First-principles data

crystal & space group & functional & remark & result \\
\hline
BaCaZn & No. 129 & r²SCAN+rVV10 & - & ε$_2$^inter(0.5 eV) 51; ε$_2$^inter(0.75 eV) 34; ε$_2$^inter(1 eV) 25; ε$_2$^inter(1.25 eV) 24; ε$_2$^inter(1.5 eV) 22; ε$_2$^inter(2 eV) 9.5 \\
dinickel trisulfide (Ni$_2$S$_3$) & No. 167 & r2SCAN meta-GGA & metallic, and in good metals electrons carry most of the heat & K/μ 2.15; speed of longitudinal sound waves 6.11 km/s; transverse sound velocity 3.28 km/s; average sound velocity 3.66 km/s; θ$_D$ 443 K; glass limit of κ$_{lat}$ 1.2 W m⁻¹ K⁻¹ \\
Y3Rh9Sn3Si2 & P-62m & r2SCAN meta-GGA & - & heat of formation -0.93 eV atom⁻¹ \\
Rb2SbF5 & Cmcm & r2SCAN meta-GGA & - & number of electrons in occupied 4p states per Rb atom 6.0; centroid of the occupied Rb 4p PDOS (E$_{VBM}$ = 0) -8.69 eV; number of electrons in occupied 5s states per Sb atom 1.6; centroid of the occupied Sb 5s PDOS (E$_{VBM}$ = 0) -5.14 eV; number of electrons in occupied 5p states per Sb atom 1.3; centroid of the occupied Sb 5p PDOS (E$_{VBM}$ = 0) -3.65 eV \\
Yb$_2$O$_2$(CN$_2$) & No. 164 & r²SCAN shifted to the HSE06 gap & - & photon energy at which the direct absorption coefficient reaches 1 μm⁻¹ 4.10 eV; calculated onset–gap separation (E$_{onset}$ − E$_{gap}$) 0.09 eV; photon energy at which the direct absorption coefficient reaches 10 μm⁻¹ 4.45 eV; direct absorption coefficient at 589 nm 0.00 per μm; maximum theoretical PV efficiency for a 0.5-micrometer-thick absorber (direct absorption only) 0.0 % \\
Y4GaS3 & I4/mmm & r2SCAN meta-GGA & - & atomic volume 22.4 Å³ per atom \\
C$_{12}$H$_{11}$FO$_4$S & No. 2 & HSE06 hybrid DFT & - & calculated VBM–CBM gap 4.50 eV \\
RbEu2Cl6 & P-31m & r²SCAN+rVV10 & - & net magnetic moment μ 1.44 μB/atom \\
Ti$_4$Mn$_3$Cu & No. 123 & r2SCAN meta-GGA & - & ⟨q$_{Bader}$⟩(Ti) 1.15 e; ⟨q$_{Bader}$⟩(Mn) -1.15 e; ⟨q$_{Bader}$⟩(Cu) -1.12 e \\
BaPdGaGe2 & I-4m2 & r2SCAN meta-GGA & - & ⟨q$_{Bader}$⟩(Ba) 1.23 e; ⟨q$_{Bader}$⟩(Pd) -0.59 e; ⟨q$_{Bader}$⟩(Ga) 0.17 e; ⟨q$_{Bader}$⟩(Ge) -0.41 e \\
LiCl2F8 & C2/c & r²SCAN+rVV10 & - & number of electrons in occupied 3p states per Cl atom 3.2; mean energy of the filled chlorine 3p states measured from the Fermi level -5.69 eV; number of electrons in occupied 2p states per F atom 5.3; mean energy of the filled fluorine 2p states measured from the Fermi level -3.14 eV \\
bismuth orthoborate (BiBO$_3$) & No. 160 & HSE06 hybrid DFT & - & calculated lowest direct bandgap 4.94 eV; calculated E$_g$ (with SOC) 4.12 eV; calculated min. direct gap (incl. SOC) 4.57 eV \\